First-principles data

compound	space group	system	functional	remark	result
Pt_4/1T-PtSe$_2$ (monolayer)	-	lowest-energy structure found, unreacted with the surface	rev-vdW-DF2	the same calculation in r2SCAN+rVV10 missed its lab check; rests on an intact structure that is metastable against reacting with the surface; the program warned about an electronic state	average energy per atom needed to remove all atoms of the cluster from the surface to vacuum as free atoms 4.02 eV
initially clean Nb(110) after adsorption of 26.1 F atoms per nm²	-	reaction 1/2 F2(g) → F(surface), 0.92 nm² slab cell	RPBE//r2SCAN+rVV10	r2SCAN+rVV10 missed its lab check; a rebuilt layer, which a real surface needn't reach	mean energy of reaction for building up this coverage from zero -3.85 eV; interval-averaged reaction energy (coverage from 19.5/nm² to the current coverage) -3.42 eV
alpha-quartz SiO$_2$	-	O vacancy complexed with Si-site Sn ($\mathrm{V_{O}}$–$\mathrm{Sn_{Si}}$), lowest-energy structure taken separately for each charge	DD-r2SCAN	not checked against measurements	ΔV$_{rel}$ (q = -1, E$_F$ = E$_V$) 11.5 Å3; Ω$_{rel}$ for q = -1 with E$_F$ at the conduction-band minimum -9.2 Å3
cubic Y$_2$O$_3$	-	Y-site Ge complexed with Y-site Ge ($\mathrm{Ge_{Y}}$–$\mathrm{Ge_{Y}}$), lowest-energy structure taken separately for each charge	HSE	it may have changed its form; not checked against measurements	E$_v$-referenced 0/-2 charge-state transition energy at +2% biaxial strain in the (001) plane, most favourable orientation 3.926 eV
O vacancy near the interface of amorphous Al$_2$O$_3$ on one-layer MoS$_2$	-	6.2 Å into the amorphous Al2O3 from interface 1, total charge +1, reaction: H in the O vacancy → the vacancy + H on a nearby anion	r2SCAN+rVV10	one path at one site in one model; only H's modes are counted; not checked against measurements	zero-point energy correction to the forward activation energy, with hydrogen -0.041 eV; ZPE correction to the forward barrier (D) -0.029 eV; ΔZPE of the reverse barrier with hydrogen -0.169 eV; zero-point contribution to the barrier of the back reaction with deuterium -0.120 eV; ZPE correction to the reaction energy (H) 0.128 eV; zero-point energy correction to the reaction energy, with deuterium 0.090 eV
H$_2$O adsorbed on the Ru(10-15) surface with 1.8 preadsorbed Cp ligands per nm²	-	slab cell with a surface area of 1.69 nm²	RPBE//rev-vdW-DF2	the same calculation in rev-vdW-DF2 missed its lab check on clean surfaces; the clean surface's cell may differ in width	change in adsorption energy relative to the clean surface (positive = weaker binding) 0.21 eV
a-InGaZnO (In:Ga:Zn = 3:2:1)	-	In atom (neighbours O at 2.10, 2.12, 2.14, 2.15 and 2.18 Å; nearest metal Zn at 3.10 Å; 4.58 Å from the defect) at an O vacancy with one H 3.3 Å away (charge 0; as H on metal; the missing O was bonded to 1 Ga and 3 Zn; the metals nearest to the vacant site are Ga at 1.7 Å, In at 1.9 Å, Zn at 2.2 Å, Ga at 3.3 Å and In at 3.8 Å)	LAK on r2SCAN geometries	not checked against measurements; a learned potential made the glass; the isotropic part lacks core polarization; this form is never the stable one in HSE06	¹¹⁵In isotropic hyperfine coupling constant 68.9 MHz; ¹¹⁵In hyperfine interaction along the principal axis of weakest coupling 66.0 MHz; principal value of A(¹¹⁵In) with the second-largest magnitude 66.4 MHz; largest-magnitude eigenvalue of the In-115 hyperfine matrix 74.2 MHz
interstitial C at the Σ5 (310)[001] symmetric tilt grain boundary in θ-CuAl2	-	solute coverage 1.1 atoms/nm²	r²SCAN	may include another fault beside the boundary	closest C-Al approach 1.99 angstrom; GB expansion along the plane normal, referenced to the clean GB 0.07 angstrom
the gas-phase reaction Ru(C2H5)Cp(CO) + Si(NH2)(OSiH3)3 → RuH(NHSi(OSiH3)3)(C2H5)Cp(CO)	-	second reactant: a molecular model of an amino group on oxide; surface modeled: silicon oxynitride	ωB97X-D3(BJ)	a species has a lower, rearranged form	H···N separation in the product after cleavage of this bond 2.26 angstrom; product Mayer bond order for the broken hydrogen–nitrogen bond 0.00; interatomic distance R(Ru-H) of the newly created bond in the product 1.57 angstrom; Mayer bond order of the new Ru-H bond in the product 0.75; interatomic distance R(Ru-N) of the newly created bond in the product 2.06 angstrom; Mayer bond order of the new Ru-N bond in the product 0.67
the reaction CCCH2CH2CH(O)CO* → CCCH2CH2CHO* + CO* on Ir(100)	-	-	RPBE//rev-vdW-DF2	-	activation barrier relative to the adsorbed reactant 0.53 eV
amorphous InGaZnO4	-	Ga atom (with a share of the trapped electrons; neighbours O at 1.92, 1.93 and 2.00 Å; H at 1.96 Å; nearest metal Ga at 2.49 Å; 1.47 Å from the defect) at an O vacancy holding one H (charge -1; as H on metal; the missing O was bonded to 2 Ga and 1 Zn; nearest metals Ga at 1.5 Å, Ga at 1.5 Å, Zn at 2.0 Å, Zn at 3.8 Å and In at 3.8 Å)	r²SCAN	not checked against measurements; a learned potential made the glass; metals trap two of the electrons, and in HSE06 such forms are almost never as stable as charge +1; without the cell's charged background, about 0.2 eV higher per unit of positive charge; with the core hole its sign may differ	initial-state chemical shift of the Ga 1s binding energy from its mean in the defect-free film 0.11 eV; initial-state Ga 1s core-level binding energy shift relative to the same atom in the defect-free structure 0.01 eV
Al$_3$Ti	I4/mmm, tetragonal	free-standing 3.21 nm thick (001) film, tI8 D0₂₂ lattice, 15 layers thick, both surfaces Al-terminated	r²SCAN	-	DOS at E$_F$ 0.354 states/(eV atom)
C	Fd-3m, cubic	substitutional Se atom ($\mathrm{Se_{C}}$), μ$_{tot}$(q = +2) = 0 μB, μ$_{tot}$(q = +1) = 1 μB	DD-r2SCAN	such values missed their lab check	Franck–Condon energy E$_{FC}$ in final charge state +2, from the ground-state geometry of initial charge state +1 0.67 eV; S$_{HR}$ in charge state +2, from the geometry of charge state +1 14; effective phonon energy ħΩ in charge state +2, along the +2/+1 configuration coordinate 49 meV; Franck–Condon energy E$_{FC}$ in final charge state +1, from the ground-state geometry of initial charge state +2 0.53 eV; S$_{HR}$ in charge state +1, from the geometry of charge state +2 11; effective phonon energy ħΩ in charge state +1, along the +2/+1 configuration coordinate 49 meV
initially bare Rh(111), after adsorbing 12.1 F per nm²	-	reaction F(g) → F(surface), 0.75 nm² cell	RPBE//r2SCAN+rVV10	r2SCAN+rVV10 missed its lab check; a rebuilt layer, which a real surface needn't reach; r2SCAN+rVV10's magnetism here may be an artefact	mean energy of reaction for building up this coverage from zero -2.93 eV
rutile TiO$_2$ supercell (24 formula units) containing 1 oxygen vacancy and 2 In substituting for Ti	-	most stable configuration found, fully relaxed cell, P1 symmetry, parent rutile axes a ≤ b, monodomain response at 0 K and fixed strain	GGA-PBEsol	the same calculation in r2SCAN+rVV10 missed its lab check; the rutile cell can't hold a distortion that may lower it; a very soft mode makes the permittivity uncertain along one axis; the cell is polar, so this may be a frozen ferroelectric's response; undoped rutile TiO2 comes out much too soft	minimum eigenvalue of the total (electronic + ionic) dielectric tensor 109; intermediate principal static dielectric constant 216; static relative permittivity ε$_r$ (maximum principal value) 640
rutile SnO2	P42/mnm	N on O's site next to N on O's site, charge +2, spin 1, about C1 symmetry	PBEsol on HSE06 geometries	such values missed their lab check; not corrected for spin contamination	spin-spin dipolar zero-field splitting parameter D 13817 MHz; magnitude of the zero-field splitting parameter E (spin-spin contribution only) 183 MHz
H-covered InN(000-1)	-	reaction H* + H* → H2(g) (recombinative desorption) at two neighbouring top atoms (N-H and N-H), H on three top atoms in four, 1.30 nm² cell	rev-vdW-DF2//r2SCAN+rVV10	not checked against measurements; its electronic state is in doubt	ΔE$_{rxn}$ (adsorbed products, before desorption) 4.65 eV; energy cost of desorbing the gaseous product from the surface 0.06 eV
amorphous In-Ga-Zn oxide (In:Ga:Zn = 3:1:1)	-	O atom (bonded to 3 In and 1 Ga; 3.64 Å from the defect) at an O vacancy holding two H (charge 0; as two H on metals; the missing O was bonded to 4 In; nearest metals In at 2.1 Å, In at 2.2 Å, In at 2.4 Å, In at 2.6 Å and In at 3.8 Å)	LAK on r2SCAN geometries	such values missed their lab check; a learned potential made the glass; the structure isn't a minimum in HSE06	electric quadrupole coupling constant C_Q of the O-17 nucleus 1.98 MHz
SiO$_2$ on Si$_{0.75}$Ge$_{0.25}$(110) strained to the silicon lattice	-	Si dangling bond (backed by three Si, a centre of the Pb family) near the interface, 0.9 Å into the Si0.75Ge0.25 from interface 1, total charge 0, reaction: Si• + H2S → Si-SH + H	r2SCAN + harmonic transition-state theory	one path at one site in one model; the bonds that change differ from those named; the released atom ends up bonded, not free; the products have a lower arrangement; only H's modes are counted, with one too many at the saddle; no tunnelling; not checked against measurements	reverse-rate isotope ratio, H over D, at T = 125 °C 1.9; reverse-rate isotope ratio, H over D, at T = 400 °C 1.3
reaction Cu(hfac)2(g) + 2 Zn(C2H5)2(g) → Cu(s) + 2 Zn(C2H5)(hfac)(g) + C2H4(g) + C2H6(g)	-	hfac: hexafluoroacetylacetonate	r2SCAN+rVV10//rev-vdW-DF2	this method missed its lab check, putting depositions too far uphill	ΔE$_{rxn}$ (electronic) -2.39 eV; reaction Gibbs energy at 200 °C with all gaseous species at partial pressures of 1 bar -3.14 eV; reaction Gibbs energy at 300 °C with all gaseous species at partial pressures of 1 bar -3.30 eV; reaction Gibbs energy at 400 °C with all gaseous species at partial pressures of 1 bar -3.45 eV
HfS$_2$ (P-3m1) with 2.08% of the Hf sites occupied by Re (3.1×10²⁰ cm⁻³)	-	layered bulk, neutral dopants in a periodic supercell, undoped r2SCAN+rVV10 lattice parameters, without SOC	r2SCAN on r2SCAN+rVV10 geometries	not checked against measurements	net magnetic moment per dopant 3 μB; local magnetic moment of Re 2.12 μB; magnetic moment on the neighbours of Re 0.24 μB
GaSb	F-43m, cubic	Ga vacancy at the Sb core of the 30° Shockley partial, Burgers vector 1/6⟨112⟩, line along ⟨110⟩, glide plane (111), core structure: glide set, with its core atoms paired along the line, one defect per 17.3 Å of line	HSE06 on r2SCAN geometries	the same calculation in r2SCAN missed its lab check in Si; includes the potential of a charged line, which depends on the cell; an electronic state is unsure	defect–dislocation binding energy at E$_F$ = E$_V$ + 0.1 eV, positive for attraction 1.08 eV; defect–dislocation binding energy at E$_F$ = E$_V$ + 0.65 eV, positive for attraction 0.86 eV
the gas-phase dissociative ionization e⁻ + CoCl2(NCMe) → CoCl2⁺ + MeCN + 2 e⁻	-	NCMe: acetonitrile	CCSD(T)//ωB97X-D3(BJ)	not checked against measurements	thermodynamic threshold (T = 0 K) 11.54 eV
a-InGaZnO (In:Ga:Zn = 1:2:1)	-	O atom (of a hydroxyl; neighbours Zn at 1.98 Å (which has 4 O), Zn at 2.07 Å (4 O); H at 0.974 Å; 0.97 Å from the defect) at interstitial H (charge -1; as a hydroxyl; nearest metals Zn at 2.5 Å, Zn at 2.5 Å, Ga at 2.6 Å, Ga at 2.6 Å and Ga at 2.9 Å)	LAK on r2SCAN geometries	such values missed their lab check; a learned potential made the glass; metals trap two of the electrons, and in HSE06 such forms are almost never as stable as charge +1; includes a lasting rearrangement of the glass	electric quadrupole coupling constant C_Q of the O-17 nucleus -4.45 MHz; η (EFG) 0.51